First-principles data

compound, case, theory, remark, result
a-SiO2 with an OH site density of 4.1 sites/nm², "reaction O-[C3H9Si]* + WF6 → O-WF5* + [C3H9Si]F at a full inhibitor layer of (dimethylamino)trimethylsilane (bound by SiMe3(NMe2) + H* → SiC3H9* + C2H7N; 2.8 per nm²), supercell area 1.45 nm², p_gas = 10 Pa", transition-state theory on HSE06-D3(BJ)//r2SCAN+rVV10, not checked against measurements; one patch of a glass that a learned potential made; the slab has a lower form; with estimated vibrations, "activation energy of the reaction from the adsorbed state, from the local Arrhenius slope at 400 °C 1.73 eV; log10 of the rate constant from the adsorbed state in s⁻¹ at 400 °C -2.3; log k_b (base 10, backward reaction, s⁻¹) at 400 °C 0.0; log10 of the reaction probability at 400 °C -16.0"
amorphous HfO2 with 6.7 OH per nm², "reaction Hf(NMe2)4 → HfC8H24N4(H)* (in which the surface's O-H bond parts, with what it took from the surface in brackets; Hf(NMe2)4 = tetrakis(dimethylamido)hafnium) at a full inhibitor layer of hexanethiol (bound by HexSH + OH* → C6H13S* + H2O; 4.2 per nm²), 1.19 nm² cell, gas at 10 Pa", transition-state theory on HSE06-D3(BJ)//r2SCAN+rVV10, not checked against measurements; one patch of a glass that a learned potential made; with estimated vibrations, "activation energy of the reaction from the adsorbed state, from the local Arrhenius slope at 250 °C 1.81 eV; log10 of the rate constant from the adsorbed state in s⁻¹ at 250 °C -10.2; log10 of forward reaction events per site per second at 250 °C, disregarding the reverse reaction -19.3"
amorphous Si3N4 with 4.3 NH2 and 4.3 NH per 100 Å² of surface, "reaction N-H* + Ru(EtCp)2 → N-Ru(EtCp)* + EtCpH (Ru(EtCp)2 = bis(ethylcyclopentadienyl)ruthenium) at a full inhibitor layer of CF3COOH (bound by CF3COOH + NH2* → C2O2F3* + NH3; 3.4 per nm²), supercell area 1.16 nm², p_gas = 10 Pa", transition-state theory on r2SCAN+rVV10, not checked against measurements; its edge-sharing tetrahedra may be unusually reactive; one patch of a glass that a learned potential made; the slab has a lower form; with estimated vibrations, "activation energy of the reaction from the adsorbed state, from the local Arrhenius slope at 250 °C 3.90 eV; base-10 logarithm of the Arrhenius A factor for reaction from the adsorbed precursor state in s⁻¹ at 250 °C 12.9; log10 of the rate constant from the adsorbed state in s⁻¹ at 250 °C -24.6; log k_b (base 10, backward reaction, s⁻¹) at 250 °C 3.5; log10 of the reaction probability at 250 °C -36.4"
a-Al2O3 with an OH site density of 7.2 sites/nm², "reaction [C6H6N]* + Mo(PhEt)2 → [C6H6N]Mo(PhEt)* + PhEt (Mo(PhEt)2 = bis(ethylbenzene)molybdenum) at a full inhibitor layer of aniline (bound by aniline + OH* → C6H6N* + H2O; 4.5 per nm²), supercell area 1.11 nm², p_gas = 10 Pa", transition-state theory on r2SCAN+rVV10, "not checked against measurements; crowded by its periodic images; from a constrained structure, not a true saddle; one patch of a glass that a learned potential made; the slab has a lower form; with estimated vibrations", "activation energy of the reaction from the adsorbed state, from the local Arrhenius slope at 250 °C 4.29 eV; base-10 logarithm of the Arrhenius A factor for reaction from the adsorbed precursor state in s⁻¹ at 250 °C 12.2; log10 of the rate constant from the adsorbed state in s⁻¹ at 250 °C -29.1"